Calculations on Sr₃Ru₂O₉ in P1̄, no. 2 with r2SCAN yield an opposite-spin valence band edge below the VBM of 0.15 eV and an opposite-spin CBM relative to the overall CBM of 0.19 eV.
With r2SCAN+rVV10, we obtain for Rb₃Ce₃USe₈ in R3̄m, no. 166 an opposite-spin valence band edge below the VBM of 1.62 eV and an opposite-spin CBM relative to the overall CBM of 0.91 eV.
With r2SCAN, we obtain for Li3Ce2USe6 in C2/m an opposite-spin valence band edge below the VBM of 1.78 eV and an opposite-spin CBM relative to the overall CBM of 0.32 eV.
With r2SCAN, we obtain for BaPdPu2S4 in Cmcm an opposite-spin valence band edge below the VBM of 0.29 eV and an opposite-spin CBM relative to the overall CBM of 0.71 eV.
With r2SCAN+U+rVV10, we obtain for Tl₂VCl₆ in I4/mmm, no. 139 an opposite-spin valence band edge below the VBM of 0.29 eV and an opposite-spin CBM relative to the overall CBM of 0.81 eV.
Calculations on Rb₂KHg₃F₁₂ in P1̄, no. 2 with r2SCAN yield an opposite-spin valence band edge below the VBM of 0.26 eV and an opposite-spin CBM relative to the overall CBM of 0.47 eV.
Calculations on V3O7 in P21 with r2SCAN+U yield an opposite-spin valence band edge below the VBM of 1.36 eV and an opposite-spin CBM relative to the overall CBM of 0.31 eV.
With r2SCAN, we obtain for SrRhF₆ in P1̄, no. 2 an opposite-spin valence band edge below the VBM of 0.28 eV and an opposite-spin CBM relative to the overall CBM of 2.16 eV.
With r2SCAN, we obtain for Ca₄Pu₃ZrN₈ in R3̄m, no. 166 an opposite-spin valence band edge below the VBM of 1.25 eV and an opposite-spin CBM relative to the overall CBM of 0.29 eV.
Calculations on NpO2F2 in R-3m with r2SCAN+rVV10 yield an opposite-spin valence band edge below the VBM of 1.33 eV and an opposite-spin CBM relative to the overall CBM of 0.50 eV.